With HSE06, we obtain for CsRbNb2N4 (F-43m) an average volume per atom of 21.6 Å3/atom.
Calculations on a neutral S vacancy (site 2 of 5) in monoclinic MgZn5S5Se (Pm) (24-atom supercell, referenced to the pure elements) with HSE06 yield an energy of formation of 4.06 eV.
With HSE06, we obtain for the (100) surface of triclinic LaCoN3 (P-1) (4.0 Å slab) an E_vac − E_VBM of 3.92 eV.
With evGW@r2SCAN, we obtain for trigonal In2GaAl3As6 (P31m) a calculated largest gap near EF of 1.664 eV and a calculated ε(lowest unoccupied) − ε(highest occupied) of 1.664 eV.
With rVV10, we obtain for Ge substituting for As (3-fold site) in As4Se3 (R-3m) (1 in 16) a calculated ε(lowest unoccupied) − ε(highest occupied) of 0.000 eV.
With PBEsol, we obtain for Ni3Bi2Te2 (C2/m) a lowest Γ-point phonon frequency excluding acoustic modes (imaginary reported as negative) of 54.20 cm⁻¹.
With GAM, we obtain for Y substituting for In in rock-salt InP (Fm-3m) (1 in 16) a density of states within about 0.4 eV of the Fermi energy of 0.499 states/eV per atom.
Calculations on trigonal Ba3SrTa2O9 (P-3m1) with LDA yield a calculated largest gap near EF of 3.285 eV and a calculated ε(lowest unoccupied) − ε(highest occupied) of 3.285 eV.
Calculations on the (11-20) surface of rhombohedral RbScTe2 (R-3m) (8.5 Å slab) with LDA yield an E_vac − E_VBM of 4.41 eV.
With PET-OMat-S (machine-learned potential), we obtain for tetragonal HfPt5Pb2 (I4/mmm) a shear modulus (VRH average) of 34.51 GPa, an aggregate Young's modulus Y (VRH) of 96.03 GPa, a highest Γ-point phonon frequency of the simulation cell of 184.9 cm⁻¹, an isotropic Poisson ratio (VRH) of 0.391, a longitudinal sound velocity vl (polycrystalline) of 3.328 km s⁻¹ and a polycrystalline transverse sound velocity of 1.406 km s⁻¹.
With r2SCAN+rVV10, we obtain for cubic La2IrPd (Fm-3m) a density of states within about 0.4 eV of the Fermi energy of 0.556 states/eV per atom.
With HSE06+D3, we obtain for a two-dimensional crystal of orthorhombic VOF2 (vanadium oxydifluoride) (Imm2) (1-layer slab) an average nearest-neighbour interatomic distance of 1.780 angstrom, a geometric thickness (center to center of the outermost atoms) of 2.445 angstrom, a lattice parameter a of 3.010 angstrom and a length of lattice vector b of 3.730 angstrom.
Calculations on orthorhombic SrBaCaNSb (Pmmm) with vdW-DF2 yield an elastic-constant Debye temperature TD of 285.6 K.
With revTPSS, we obtain for a substitutional Be impurity (12-fold site) in δ-chromium (substitution level 1/32) (remark: doubtful: it includes the strain energy of another functional's geometry) an energy of substitution of -0.03 eV.
With PBEsol, we obtain for the (110) surface of orthorhombic NaAlF4 (sodium tetrafluoroaluminate) (Cmcm) (7.1 Å slab) a specific surface energy of 0.52 J/m^2.
Calculations on orthorhombic CaCo2Ga3 (Cmcm) with HISS yield a density of states within about 0.4 eV of the Fermi energy of 0.360 states/eV per atom.